Computed values

Task: estimate the rVV10 result for a sheet of TiSn4S9Se [Cm] (1 layer).
Answer: E_vac − E_VBM 6.19 eV